Computed values

Q: What does r2SCAN+rVV10 give for triclinic hafnium niobium vanadium sulfide (Hf2NbV5S12) (P1) (ε_biax = +3.6% in the (001) plane)?
A: The theoretical E_g^dir is 0.681 eV.

Task: estimate the mBJ result for orthorhombic ordered Mg0.75Zn0.25O (Pmm2) (ε_biax = +3% in the (001) plane).
Answer: theoretical E_g^dir 4.796 eV